[MACE-MPA-0 (machine-learned potential)] FePtO3 (R-3) (remark: not the ground state; without LO-TO splitting): top zone-centre optical mode = 584 cm⁻¹
[HSE12s] MgYIr4 (F-43m, cubic): DOS near E_F (about ±0.2 eV) = 0.700 states/eV per atom